First-principles data

Sr3PtAl2InSn2 [Amm2, orthorhombic]
functional: LDA (VWN)
density of states within about 0.4 eV of the Fermi energy: 0.462 states/eV per atom

(110) TiNbCN surface [I41md, tetragonal], thickness t = 9.2 Å
functional: DFT-HSE06
computed band-gap energy: 0.00 eV

ScIn2Hf4N7 [C2/m, monoclinic], neutral vacant In site, supercell of 28 atoms
functional: DFT-r2SCAN
average outward relaxation of the first-neighbor shell around the defect: 0.127 Å
maximum displacement of a host atom from its unrelaxed position: 0.151 Å

(11-20) RhNiSi4 surface [R-3m, rhombohedral], thickness t = 3.9 Å
functional: r²SCAN+rVV10
density of states within about 0.2 eV of the Fermi energy: 0.405 states/eV per atom

Au5In [P2/m], (110) surface, 5.7 Å film
functional: r²SCAN+D3(BJ)+SOC
remark: doubtful: the cells may differ in a second way, such as a distortion that only some of them made, so their differences needn't come from the stated change
density of states within about 0.2 eV of the Fermi energy: 0.283 states/eV per atom

magnesium aluminate spinel [Fd-3m, cubic], Cu substituting for Mg, 12.5% Cu substitution
functional: HLE17
cell spin magnetic moment: 1.004 Bohr magnetons
largest local spin magnetic moment μ_spin: 0.574 Bohr magnetons

(100) Ag2Zn8Ga surface [C2/m, monoclinic], thickness t = 13.4 Å
functional: N12
workfunction: 3.84 eV

BaMo2WSe3 [P21/m, monoclinic]
functional: vdW-DF-cx
density of states within about 0.4 eV of the Fermi energy: 0.482 states/eV per atom

Ta6Zn7 [R-3m, rhombohedral]
functional: HISS
density of states within about 0.4 eV of the Fermi energy: 0.332 states/eV per atom

Hf2WTiO8 [Imm2]
functional: DFT-PBEsol
lowest ω_opt(Γ) (< 0 if imaginary): 71.38 cm⁻¹

rhombohedral zinc germanate
functional: DFT-HSE06
computed largest eigenvalue gap in the neighborhood of the Fermi level: 4.066 eV
computed energy of the lowest unoccupied state relative to the highest occupied state: 4.066 eV
experimental value: band gap = 4.68 eV

W3O8 [P2/c, monoclinic], Ta substituting for W (site 1 of 2), sublattice concentration 1/12
functional: DFT-r2SCAN
lattice parameter a: 5.006 Å
unit-cell parameter b: 5.771 Å
length of lattice vector c: 10.52 Å
mean dopant-site bond length (CN = 6): 1.995 Å
per-atom volume change ΔV/V0: 0.086 %

CdZnO2 [I-42d], neutral O interstitial, 32-atom cell, from the pure elements
functional: SevenNet-0 (machine-learned potential)
ΔEf: 1.55 eV

WAs2 (tungsten diarsenide) [C2/m, monoclinic], Co substituting for W, sublattice concentration 1/12
functional: DFT-PBEsol
density of states within about 0.4 eV of the Fermi energy: 0.410 states/eV per atom

Ba3BiO [R-3m, rhombohedral], Sb substituting for Bi, sublattice concentration 1/7
functional: optB88-vdW
remark: doubtful: it includes the strain energy of another functional's geometry
substitution energy: -0.18 eV

RuBr3 (ruthenium(III) bromide) [P63/mcm, hexagonal], neutral Br self-interstitial, supercell of 24 atoms
functional: r²SCAN+rVV10
maximum displacement of a host atom from its unrelaxed position: 1.766 Å